Simulation summary

Compound; Case; Theory; Remark; Increase in infrared intensity per cell (equivalent single line of the same height) [km/mol]
(101)-oriented alpha-cristobalite SiO2 with 4.9 Q3 Si-OH surface sites per nm²; "gain peak (mostly the O-H stretch of hydrogen-bonded OH bonded to Si; the 2nd highest in wavenumber of 3 such) in the infrared difference spectrum (after less before, reacting groups only, field normal to the surface, 20 cm-1 line width) of the step O-H* + Si(nPr)(OMe)3 → O-Si(nPr)(OMe)2* + MeOH, 1.6 nm² surface cell"; r²SCAN+rVV10; "not checked against measurements; the product may have lower forms"; 130
H/Si(111) at 1 ML coverage (one H atop each surface Si); gain peak (mostly the umbrella of CH3 bonded to Si) in the infrared difference spectrum (after less before, reacting groups only, field normal to the surface, 20 cm-1 line width) of the step Si-H* + SiMe3(NMe2) → Si-SiMe3* + HNMe2, 1.2 nm² surface cell; r²SCAN+rVV10; "not checked against measurements; this method's intensities are noisy on Si and Ge, and weak ones by twofold or more; the product may have lower forms"; 2.8